Computed values

triclinic TiTl2KBr6 (space group P-1) by r2SCAN+U+rVV10 -> volume per atom 33.2 Å3/atom
tetragonal InMg4La5 (space group P4/mmm) by DFT-r2SCAN (remark: metallic, and in good metals electrons carry most of the heat) -> ratio of bulk to shear moduli (K/G) 1.84, longitudinal sound velocity 3.57 km s⁻¹, transverse speed of sound 2.01 km s⁻¹, average sound velocity 2.23 km s⁻¹, Debye characteristic temperature 211 K, glass limit of κ_lat 0.42 W/mK